Compound	Space group	System	Theory	Remark	Result
Cd$_2$HgSe$_3$	Cm	neutral $\mathrm{Cu_{i}}$, 30 atoms per supercell, pure elements as reference	PET-OMat-S (machine-learned potential)	-	defect formation energy 0.94 eV
Ga$_2$Al$_2$NP$_3$	P3m1	(11-20) facet, 7.3-Å-thick slab	r2SCAN	-	electron affinity 3.71 eV
Hf$_2$MnIr	Fm-3m	-	PBEsol+DMFT	-	largest lasting moment of a d shell in the paramagnet 0.125 μB; largest instantaneous moment of a d shell 1.728 μB
rutile SnO2	P42/mnm	P substituting for O, 3.12% P	WC	-	net spin moment of the cell 0.956 μB; largest spin moment on one atom 0.308 μB
Pb$_3$Sn$_2$HgTe$_6$	Pm	$\mathrm{Ga_{Pb}}$ (site 2 of 3), substituted fraction x = 1/6	PBEsol	-	density of states within about 0.4 eV of the Fermi level 0.322 states/eV per atom
Nb$_8$Ir	I4/mmm	(110) facet, 6.8-Å-thick slab	HSE12s	-	work function 4.63 eV
CaZrP$_2$	R3m	(11-20) facet, 5.7-Å-thick slab	SOGGA	-	ionization energy 3.94 eV
MgZrRuRh	P4mm	Cu substituting for Mg, 1 in 8	PBEsol	-	density of states within about 0.4 eV of the Fermi level 0.539 states/eV per atom
KCd$_2$F$_5$	Immm	(100) facet, 8.7-Å-thick slab	PBEsol	-	ionization energy 6.83 eV
LaNiCuSi$_2$	I-4m2	(100) facet, 8.2-Å-thick slab	r2SCAN	-	surface energy 1.56 J/m2
La$_4$H$_3$F$_9$	Cm	-	r2SCAN	doubtful	hole mass (harmonic mean over directions) 4.647 m_e
LaBiO$_3$	Pnma	(100) facet, 12.9-Å-thick slab	PBEsol	-	ionization energy 5.34 eV
Au$_2$Cu$_2$Sn	I4mm	$\mathrm{Pt_{Au}}$ (10-fold site), substituted fraction x = 1/10	N12	doubtful: it includes the strain energy of another functional's geometry	substitution energy -0.37 eV
SrPb2Se3	Immm	-	PET-MAD-S 1.6 (machine-learned potential)	-	elastic Debye temperature 211.0 K
Co2ZnAl3	P4/mmm	(110) surface, 8.1 Å film	PBEsol	-	density of states within about 0.2 eV of the Fermi level 0.571 states/eV per atom; spin polarisation near the Fermi level -7.36 %; largest spin moment on one atom 0.134 μB
Ni$_4$Au$_3$	I4/mmm	-	PET-OMat-S (machine-learned potential)	-	energy of formation 0.08 eV/atom